compound, system, method, remark, result
"GaN(0001), with three Cl for every four top Ga atoms", "one impact of a neutral 25 eV Ar atom, incident along the normal, on a line that passes 1.42 Å from Cl 1.8 Å above the top and 0.16 Å from Ga 0.1 Å below the top, slab at 0 K", r2SCAN molecular dynamics, "not checked against measurements; one trajectory, not a mean", outgoing kinetic energy of the scattered argon projectile 3.51 eV; percentage of initial kinetic energy retained by the reflected argon 14.0 %; final polar angle of the scattered Ar atom relative to the surface normal 12 °; angle between the incident and final velocities of the scattered Ar 168 °
"molybdenum (110) with 0.5 monolayer of adsorbed oxygen in threefold hollow sites, forming a (2×1) superstructure", "one impact of a neutral 50 eV Ar atom, incident at 30° from the normal, on a line that passes 0.18 Å from Mo at the top and 1.82 Å from O 1.1 Å above the top, slab at 0 K", r2SCAN molecular dynamics, "not checked against measurements; one trajectory, not a mean", outgoing kinetic energy of the scattered argon projectile 11.76 eV; percentage of initial kinetic energy retained by the reflected argon 23.5 %; final polar angle of the scattered Ar atom relative to the surface normal 25 °; angle between the incident and final velocities of the scattered Ar 162 °
bare (111) face of Cu, "one impact of a neutral 50 eV Ar atom, incident at 75° from the normal, on a line that passes 1.76 Å from Cu at the top and 1.16 Å from Cu at the top, slab at 0 K", r2SCAN molecular dynamics, "one trajectory, not a mean", outgoing kinetic energy of the scattered argon projectile 48.18 eV; percentage of initial kinetic energy retained by the reflected argon 96.4 %; final polar angle of the scattered Ar atom relative to the surface normal 76 °; angle between the incident and final velocities of the scattered Ar 29 °
"hydroxylated monoclinic HfO2(-111), with 2.3 terminal OH, 2.3 bridging OH and 2.3 H2O per nm²", "one impact of a neutral 50 eV Ar atom, incident along the normal, on a line that passes 1.16 Å from H 0.2 Å above the top and 1.18 Å from O 0.3 Å below the top, slab at 0 K", r2SCAN molecular dynamics, "not checked against measurements; the total energy wasn't well conserved; one trajectory, not a mean", outgoing kinetic energy of the scattered argon projectile 8.64 eV; percentage of initial kinetic energy retained by the reflected argon 17.3 %